Calculated properties

When Nb2ReAu2 (I4/mmm) is calculated with DFT (PBEsol), the ΔE_f is -0.15 eV per atom. When LuHgIn2 (No. 123) is calculated with r2SCAN meta-GGA, the ΔE_f is -0.40 eV per atom.